At the r2SCAN meta-GGA level, trigonal NbMo₃Ga₂C₂ (P3m1, #156) shows a colour CIELAB (L*) of 74, a colour CIELAB (a*) of 5, a colour CIELAB (b*) of -3 and a colour CIELAB (C*) of 6.
According to r2SCAN meta-GGA, cubic Sc₃IrO (Pm-3m, #221) has a colour CIELAB (L*) of 73, a colour CIELAB (a*) of 2, a colour CIELAB (b*) of -3 and a colour CIELAB (C*) of 4.
At the r2SCAN meta-GGA level, orthorhombic LaMgIn (Imma, #74) shows a colour CIELAB (L*) of 83, a colour CIELAB (a*) of 0.00, a colour CIELAB (b*) of 7 and a colour CIELAB (C*) of 7.
According to r2SCAN meta-GGA, tetragonal Mg₅CuIn₄ (P4/mmm, #123) has a colour CIELAB (L*) of 93, a colour CIELAB (a*) of 1, a colour CIELAB (b*) of 3 and a colour CIELAB (C*) of 4.
According to r2SCAN meta-GGA, CsCl-type SrCd has a colour CIELAB (L*) of 82, a colour CIELAB (a*) of -2, a colour CIELAB (b*) of 1 and a colour CIELAB (C*) of 2.
According to r2SCAN meta-GGA, orthorhombic Hf₂TiN (Immm, #71) has a colour CIELAB (L*) of 78, a colour CIELAB (a*) of -1, a colour CIELAB (b*) of 7 and a colour CIELAB (C*) of 8.
According to r2SCAN meta-GGA, Zr6Ti12O (R-3m) has a colour CIELAB (L*) of 82, a colour CIELAB (a*) of 0.00, a colour CIELAB (b*) of 2 and a colour CIELAB (C*) of 2.
According to r2SCAN+rVV10, monoclinic BiNi₂Te₃ (C2/m, #12) has a colour CIELAB (L*) of 82, a colour CIELAB (a*) of -1, a colour CIELAB (b*) of 4 and a colour CIELAB (C*) of 5.
According to r2SCAN+rVV10, tetragonal La₅PS₄ (I4/mmm, #139) has a colour CIELAB (L*) of 47, a colour CIELAB (a*) of 14, a colour CIELAB (b*) of -9 and a colour CIELAB (C*) of 17.
According to r2SCAN meta-GGA, tetragonal MgPt₇Sb₂P₂ (I4/mmm, #139) has a colour CIELAB (L*) of 83, a colour CIELAB (a*) of -3, a colour CIELAB (b*) of 1 and a colour CIELAB (C*) of 3.
According to r2SCAN meta-GGA, hexagonal DyRh₃B₂ (P6/mmm, #191) has a colour CIELAB (L*) of 78, a colour CIELAB (a*) of 2, a colour CIELAB (b*) of 7 and a colour CIELAB (C*) of 7.
At the r2SCAN meta-GGA level, Zr4NiSi (I422) shows a colour CIELAB (L*) of 77, a colour CIELAB (a*) of 3, a colour CIELAB (b*) of -1 and a colour CIELAB (C*) of 3.